Calculated properties

| compound | symmetry | system | method | remark | result | experimental value |
|---|---|---|---|---|---|---|
| MgPbSSe | P-6m2 | neutral Pb-on-Se antisite, 32-atom cell, from the pure elements | rSCAN | doubtful: it includes the strain energy of another functional's geometry | formation enthalpy 3.47 eV | - |
| tetragonal NiV₈ | I4/mmm, tetragonal | (100) surface, 8.7-Å-thick slab | DFT (PBEsol) | doubtful: the cells may be in different spin or electronic states, so their differences needn't come from the stated change | γ_surf 3.25 J m⁻² | - |
| tetragonal MoNb₂Si₂ | P4/mbm, tetragonal | Ta dopant on a Mo site (Ta_Mo), substitution level 1/6 | r2SCAN meta-GGA | - | near-Fermi-level density of states (DOS, window half-width ≈ 0.4 eV) 0.569 states/eV per atom | - |
| tetragonal CuYOS | P4/nmm, tetragonal | - | r2SCAN meta-GGA | - | electron effective mass m* 0.36 mₑ | - |
| monoclinic Ni₃PdCo₄ | C2/m, monoclinic | - | r2SCAN meta-GGA | - | min. internuclear distance 2.397 Å | - |
| orthorhombic PtLa₂N₂ | Fmmm, orthorhombic | - | r2SCAN meta-GGA | - | a-axis length 5.287 Å; b lattice parameter 5.287 Å; unit-cell edge length c 12.77 Å; mass density 9.322 g/cc; mean nearest-neighbor separation 2.210 Å; mean interatomic distance between platinum and its 2 nearest neighbouring atoms 2.100 Å | - |
| tetragonal Ru₄WTa₅ | P4/mmm, tetragonal | (110) surface, 9.0-Å-thick slab | PET-OMAD-S (machine-learned potential) | - | γ_surf 2.47 J m⁻² | - |
| SrAg2Te2 | P-3m1 | (10-11) surface, 3.5 Å film | r2SCAN meta-GGA | - | γ_surf 0.30 J m⁻² | - |
| monoclinic Cd₂K₂STe₂ | C2/m, monoclinic | neutral Te vacancy (V_Te), 28-site supercell, all Δμ = 0 relative to the elemental phases | mBEEF | doubtful: it includes the strain energy of another functional's geometry | formation enthalpy 2.33 eV | - |
| monoclinic Sn₃Si₂ | Cm, monoclinic | Al dopant on a Si site (Al_Si) (next to 1 Si and 3 Sn), substitution level 1/12 | DFT (PBEsol) | - | substitution energy E_sub 0.15 eV | - |
| monoclinic Au₆Zr₂Sc | C2/m, monoclinic | (010) surface, 7.7-Å-thick slab | HISS | - | calculated E_gap 0.00 eV | - |
| tetragonal InIr₄Sc₅ | P4/mmm, tetragonal | (110) surface, 8.8-Å-thick slab | LAK | doubtful: it includes the strain energy of another functional's geometry | γ_surf 1.67 J m⁻² | - |
| monoclinic GaAlNa₄F₁₀ | C2/m, monoclinic | - | AM05 | - | electron effective mass m* 0.60 mₑ | - |
| tetragonal Ag₅La₄Ca | P4/mmm, tetragonal | (110) surface, 10.5-Å-thick slab | HSE06 hybrid DFT | - | calculated E_gap 0.00 eV | - |
| tetragonal Al₂Mg₆Ba | P4/mmm, tetragonal | Au dopant on a Mg site (Au_Mg) (14-fold site), x_Au = 2.08% | HSE06 hybrid DFT | - | near-Fermi-level density of states (DOS, window half-width ≈ 0.4 eV) 0.376 states/eV per atom | - |
| delafossite AgInO2 | R-3m | Se substituting for Ag, 1 in 16 | HSE06 hybrid DFT | - | total spin magnetic moment of the cell 1 μ_B; largest on-site spin moment 0.414 μ_B | - |
| cubic GaCoRuZr | F-43m, cubic | (110) surface, 4.3-Å-thick slab | HSE06 hybrid DFT | doubtful: it includes the strain energy of another functional's geometry | γ_surf 2.20 J m⁻² | - |
| tetragonal GaCuDy₂ | P4/mmm, tetragonal | - | r2SCAN meta-GGA | not the ground state | near-Fermi-level density of states (DOS, window half-width ≈ 0.2 eV) 2.601 states/eV per atom; average band velocity magnitude at EF 0.968 10⁵ m/s; spin polarization P close to the Fermi level -76.04 %; largest on-site spin moment 4.843 μ_B | - |
| tetragonal Fe₄MoHf₅ | P4/mmm, tetragonal | - | r2SCAN meta-GGA | - | a-axis length 3.148 Å; unit-cell edge length c 15.99 Å; mass density 12.69 g/cc; mean nearest-neighbor separation 2.724 Å; min. internuclear distance 2.699 Å | - |
| trigonal PtSn₂S₃Se₃ | P3m1, trigonal | Sb dopant on a Sn site (Sb_Sn) (site 2 of 2), substitution level 1/8 | DFT-LDA | doubtful: it includes the strain energy of another functional's geometry | substitution energy E_sub 0.83 eV | - |
| monoclinic InAu₂Sb | Pm, monoclinic | - | HSE06 hybrid DFT | - | near-Fermi-level density of states (DOS, window half-width ≈ 0.4 eV) 0.303 states/eV per atom | - |
| ThRuSi3 | I4mm | - | r2SCAN meta-GGA | - | formation energy -0.75 eV atom⁻¹ | - |
| monoclinic Zr₃HfS₈ | P2/m, monoclinic | 2D form, 2-layer slab | HSE03 | doubtful: the result may have an error that comes from the set-up or the analysis | electron effective mass m* 0.49 mₑ | - |
| tetragonal Ni₄Co₃Mo | I4/mmm, tetragonal | (100) surface, 3.5-Å-thick slab | PBEsol+DMFT | - | long-time d-shell moment in the paramagnet (maximum over sites) 1.684 μ_B; maximum instantaneous local moment of a d shell 1.885 μ_B | - |
| orthorhombic SnSr₂ | Pnma, orthorhombic | (001) surface, 5.0-Å-thick slab | HSEsol | - | ionization potential 2.02 eV | - |
| CdZn4S2Se3 | R3m | - | PET-OMat-S (machine-learned potential) | - | formation energy -0.71 eV atom⁻¹ | - |
| Hf6CuZn5 | C2/m | - | v2-sregTM | - | near-Fermi-level density of states (DOS, window half-width ≈ 0.4 eV) 0.686 states/eV per atom | - |
| orthorhombic Hf₃CSb | Cmcm, orthorhombic | O dopant on a C site (O_C), substitution level 1/6 | HSE06 hybrid DFT | - | near-Fermi-level density of states (DOS, window half-width ≈ 0.4 eV) 0.308 states/eV per atom | - |
| SnSi2GeSe8 | C2 | - | BEEF-vdW | doubtful | hole effective mass (harmonic mean over directions) 0.666 mₑ | - |
| cubic AlN | Fm-3m, cubic | - | AM05 | - | calculated width of the largest electronic gap close to EF 4.594 eV; calculated occupied-unoccupied gap 4.594 eV | AlN (wurtzite, P63mc): band gap 6.2 eV (298 K) |
| CdAt2 | R-3m | sheet, 2 layers | HSE06+D3 | - | ionization potential 6.34 eV | - |
| hexagonal WSi2 | P6222 | Sr substituting for W, 1 in 9 | PET-MAD-S 1.6 (machine-learned potential) | - | substitution energy E_sub 4.63 eV | - |